Computed values

crystal  symmetry  system  method  result  experiment
monoclinic Li₃PO₂S₂  P2₁/c, No. 14  gap: G0W0, wavelength: 237, thickness: 500  r2SCAN+rVV10 with independent particles and G0W0's gap, at 237 nm  refractive index at 237 nm (for photon energies below the direct gap) 2.06; birefringence at 237 nm (if below the direct band gap) 0.223  -
monoclinic KZnScSe₃  P2₁/m, No. 11  -  r2SCAN+rVV10  formation enthalpy -1.50 eV atom⁻¹  -
trigonal Li₆AgSi₂  P3̄m1, No. 164  -  r2SCAN meta-GGA  average volume per atom 14.8 Å³ per atom  -
orthorhombic NaMg₂InS₄  Cmmm, No. 65  -  r2SCAN meta-GGA  electron band mass 0.42 m0  -
rhombohedral NaAsF₆  R3̄, No. 148  -  r2SCAN meta-GGA  average volume per atom 13.5 Å³ per atom  -
LiBO2  Cmc21  -  r2SCAN, of the electrons alone, at long wavelengths  refr. index 1.565; optical anisotropy Δn 0.143  -
rhombohedral RaRuCl₆  R3̄m, No. 166  -  DFT-LDA  1/α at 30.4 nm (TDDFT) 131.6 nm; 1/α at 58.4 nm (TDDFT) 7.8 nm; 30.4 nm reflectivity calculated with time-dependent DFT 0.39 %; 58.4 nm reflectivity calculated with time-dependent DFT 16.9 %; ratio of the absorption depth at 30.4 nm to that at 58.4 nm 16.9  -
Na2AgPb  F-43m  -  isotropic Eliashberg theory in PBEsol  superconducting transition temperature from isotropic Eliashberg theory 0.1 K  -
SrMgSbAs  P4/nmm  -  r2SCAN meta-GGA  average volume per atom 27.3 Å³ per atom  -
TlPd2Se3  P-3m1  -  r2SCAN+rVV10  density ρ 8.04 g/cc; signed distance to the hull of all other phases (positive above) -49 meV/atom; cohesive energy 3.67 eV atom⁻¹; DOS(EF) 0.04 per eV per atom  -
monoclinic Al₂TeS₄  C2/m, No. 12  -  r2SCAN+rVV10  formation enthalpy -0.83 eV atom⁻¹  -
fluorite-type NbH₂  -  -  r2SCAN meta-GGA  density ρ 6.71 g/cc; signed distance to the hull of all other phases (positive above) -132 meV/atom; cohesive energy 3.97 eV atom⁻¹; DOS(EF) 0.31 per eV per atom  cohesive energy 4.13 eV per atom